Calculated properties

With DFT-HSE06, we obtain for SnGe12Si4 [Fd-3m] a calculated Eg (direct) of 1.41 eV, a bandgap calculated with spin–orbit coupling (SOC) of 1.32 eV, a density of 4.12 g/cc and an energy relative to the most stable decomposition products of 74 meV/atom. Calculations on Sr2Ca3V3O13 [P-3] with r2SCAN+U yield a calculated Eg (direct) of 2.60 eV.